MACE-MPA-0 (machine-learned potential) predicts that Pd5ZnSe (P4/mmm) (remark: without LO-TO splitting) has an ω<sub>max</sub>(Γ) of 182 cm^-1.
r²SCAN+D3(BJ)-ATM gives Cs<sub>2</sub>SnF<sub>6</sub> (Fm-3m, No. 225) (remark: without LO-TO splitting) an ω<sub>max</sub>(Γ) of 560 cm^-1.
GGA-PBE predicts that Al<sub>4</sub>SbAs<sub>3</sub> (P-43m, No. 215) (remark: without LO-TO splitting) has an ω<sub>max</sub>(Γ) of 376 cm^-1.
GGA-PBE gives NbMo (Cmmm, No. 65) (remark: without LO-TO splitting) an ω<sub>max</sub>(Γ) of 240 cm^-1.
GFN1-xTB (tight binding) gives tetragonal PtS (biaxially strained by +1% in the (001) plane) (remark: doubtful: it relaxed to a cell whose proportions differ from the given one's by over 8%; without LO-TO splitting) an ω<sub>max</sub>(Γ) of 373 cm^-1.
DFT-LDA gives GaAl<sub>2</sub>P<sub>3</sub> (P3m1, No. 156) (remark: without LO-TO splitting) an ω<sub>max</sub>(Γ) of 451 cm^-1.
PET-OMAD-S (machine-learned potential) predicts that ZrCo<sub>3</sub>B<sub>2</sub> (P6/mmm, No. 191) (uniaxially strained by -1% along [11-20]) (remark: without LO-TO splitting) has an ω<sub>max</sub>(Γ) of 651 cm^-1.
MACE-MPA-0 (machine-learned potential) predicts that Fe<sub>3</sub>Ir<sub>6</sub>GeSi<sub>2</sub> (P-3m1, No. 164) (remark: without LO-TO splitting) has an ω<sub>max</sub>(Γ) of 318 cm^-1.
MACE-MPA-0 (machine-learned potential) predicts that CdZn<sub>7</sub>O<sub>8</sub> (Amm2, No. 38) (remark: without LO-TO splitting) has an ω<sub>max</sub>(Γ) of 521 cm^-1.
MACE-MPA-0 (machine-learned potential) gives KLaRu<sub>2</sub>O<sub>6</sub> (Amm2, No. 38) (biaxially strained by +3.6% in the (001) plane) (remark: without LO-TO splitting) an ω<sub>max</sub>(Γ) of 497 cm^-1.
PBEsol+D3 gives a free-standing 2D crystal of CdF<sub>2</sub> (remark: without LO-TO splitting) an ω<sub>max</sub>(Γ) of 328 cm^-1.
GGA-PBE predicts that ferruccite (NaBF4) (Cmcm) (-1% biaxial strain in the (001) plane) (remark: without LO-TO splitting) has an ω<sub>max</sub>(Γ) of 1065 cm^-1.
MACE-MPA-0 (machine-learned potential) gives NbPt<sub>2</sub> (Immm, No. 71) (remark: without LO-TO splitting) an ω<sub>max</sub>(Γ) of 177 cm^-1.
SevenNet-0 (machine-learned potential) gives Hf<sub>2</sub>ZrNbO<sub>8</sub> (R3m, No. 160) (remark: without LO-TO splitting) an ω<sub>max</sub>(Γ) of 556 cm^-1.
PET-MAD-S 1.6 (machine-learned potential) predicts that MgScS<sub>2</sub>I (I-4m2, No. 119) (lattice parameters set to MgScSe<sub>2</sub>I values) (remark: without LO-TO splitting) has an ω<sub>max</sub>(Γ) of 301 cm^-1.
vdW-DF-cx gives TiCu (P-6m2, No. 187) (remark: without LO-TO splitting) an ω<sub>max</sub>(Γ) of 266 cm^-1.